At the r2SCAN level, Zr2RuGa8 (P4/mmm) shows a principal component of the electric field gradient at the zirconium site of -2.30 ×10²¹ V/m², a η of the EFG at Zr of 0.00, a magnitude of the Zr quadrupole coupling constant of 9.79 MHz, a highest Zr NQR frequency of 2.94 MHz, a principal component of the electric field gradient at the ruthenium site of 1.85 ×10²¹ V/m² and a η of the EFG at Ru of 0.00.
According to r2SCAN+rVV10, Cm<sub>2</sub>Se<sub>2</sub>S (Cmcm) has a principal component of the electric field gradient at the selenium site of -3.14 ×10²¹ V/m², a η of the EFG at Se of 0.24, a principal component of the electric field gradient at the sulfur site of -2.03 ×10²¹ V/m², a η of the EFG at S of 0.50, a magnitude of the S quadrupole coupling constant of 3.41 MHz and a highest S NQR frequency of 1.78 MHz.
According to r2SCAN+rVV10, YbPSe<sub>4</sub> (P-1) has a principal component of the electric field gradient at the phosphorus site of -0.80 ×10²¹ V/m² and a η of the EFG at P of 0.71.
At the r2SCAN+rVV10 level, C<sub>12</sub>H<sub>15</sub>NO<sub>4</sub>S (P-1) shows a principal component of the electric field gradient at the nitrogen site of -9.23 ×10²¹ V/m², a η of the EFG at N of 0.40, a magnitude of the N quadrupole coupling constant of 4.56 MHz, a highest N NQR frequency of 3.88 MHz, a principal component of the electric field gradient at the sulfur site of 5.44 ×10²¹ V/m² and a η of the EFG at S of 0.19.